{"formula": "PbCs2F6", "sg": "P-3m1", "xc": "PET-MAD-S 1.6 (machine-learned potential)", "bulk modulus [GPa]": 22}
{"formula": "GeSi3", "sg": "R3m", "xc": "SCAN", "calculated smallest direct gap [eV]": 1.503}
{"formula": "GaMo2", "sg": "I4/mmm", "xc": "PET-MAD-S 1.6 (machine-learned potential)", "remark": "without LO-TO splitting", "highest zone-center phonon frequency [cm⁻¹]": 232}
{"formula": "Ba2SrY", "sg": "Cmmm", "xc": "DFT-PBEsol", "bulk modulus [GPa]": 15}